First-principles data

| formula | symmetry | system | theory | remark | result | expt. |
|---|---|---|---|---|---|---|
| ULa₂O₆ | P3̄m1 | (112̄0) facet, 7.8 Å thick | r²SCAN | - | ionization energy 4.92 eV | - |
| ScPd₇P₂ | I4/mmm | neutral vacancy on the P sublattice (V_P), simulation box of 30 atoms | GGA-PBEsol | - | density of states within about 0.4 eV of the Fermi level 0.341 states/eV per atom | - |
| Ba2Zr3O8 | C2/m | (110) surface, 17.2 Å film | GGA-PBEsol | - | calculated smallest direct gap 3.814 eV | - |
| Ti2Ru3Sb2 | R3m | - | GGA-PBEsol | - | mean electron effective mass 0.66 m_e | - |
| PbSn₂Te₃ | Immm | (100) facet, 9.0 Å thick | N12 | - | ionization energy 4.22 eV | - |
| Mo₁₂RhPb₃ | Fm3̄ | - | r²SCAN | - | volume 16.7 Å³/atom | - |
| germanium dioxide | C2/m | - | HSE | - | calculated band gap 4.34 eV | GeO2 (amorphous): optical gap 5.63 eV |
| Mg₂AgGaSe₄ | I4̄2m | - | r²SCAN | - | onset of strong absorption (10 per μm) 2.987 eV; reflectance at 589 nm 21.18 %; refractive index at 589 nm 2.702; extinction coefficient at 589 nm 0.085; refractive index at 193 nm 2.487; extinction coefficient at 193 nm 1.623 | - |
| Mg₃ZnSe₄ | P4̄3m | Te substitutional on Se (Te_Se), x_Te = 25% | GGA-PBEsol | - | calculated widest gap near the Fermi level 1.688 eV; calculated gap between filled and empty levels 1.688 eV | - |
| Sc₈Al₃InSe₄ | R3̄m | - | r²SCAN | doubtful: the cell and its end members may not have kept one structure | energy of mixing from Sc2InSe and Sc2AlSe in the R-3m structure 5.136 meV/atom | - |
| V₇Pd | I4/mmm | neutral vacancy on the vanadium sublattice (v_V) (next to 4 Pd and 10 V), in the vanadium-rich limit, using a cell of 32 atoms | r2SCAN+rVV10 | - | formation energy 2.50 eV | - |
| Sc3Pt2Zn9 | C2/m | neutral Pt vacancy, 28-atom cell, from the pure elements | r²SCAN | - | formation energy 2.86 eV | - |